Simulation summary

When Hf2ZrSnS8 in P2/m, No. 10 (+2.4% biaxial strain in the (001) plane) is calculated with MACE-MPA-0+D3(BJ) (machine-learned potential), the mean atomic volume is 23 A^3/atom.
When KLaF4 in P-6m2, No. 187 is calculated with SevenNet-0 (machine-learned potential), the mean atomic volume is 14 A^3/atom.
When ScInAl4N6 in Cm, No. 8 (-1.5% biaxial strain in the (010) plane) is calculated with PET-MAD-S 1.6 (machine-learned potential), the mean atomic volume is 12 A^3/atom.
We ran r2SCAN+D3(BJ) on LaAlTe3 in P3m1, No. 156 and found that its mean atomic volume is 36 A^3/atom.
When HfTiN2 in C2/m (C2/m order) is calculated with SevenNet-0 (machine-learned potential), the mean atomic volume is 11 A^3/atom.
We ran PET-MAD-S 1.6 (machine-learned potential) on NbTiSiGe in Pmmm, No. 47 (at 5 GPa) and found that its mean atomic volume is 15 A^3/atom.
When Co2Ag2Al3 in Cm, No. 8 is calculated with PET-OMat-S (machine-learned potential), the mean atomic volume is 15 A^3/atom.
We ran GGA-PBEsol on Sr2Hf2O5Te in I422, No. 97 and found that its mean atomic volume is 16 A^3/atom.